Calculated properties

amorphous InGaZnO4 (cooled at 3 K/ps), Zn atom (bonded to 4 O; 3.89 Å from the defect) at interstitial H (charge +1; as a hydroxyl; nearest metals Ga at 2.5 Å, In at 2.7 Å, Ga at 2.9 Å, In at 3.1 Å and Zn at 3.1 Å) by LAK on r²SCAN geometries (remark: such values missed their lab check; a learned potential made the glass) => quadrupole coupling C_Q of ⁶⁷Zn 13.7 MHz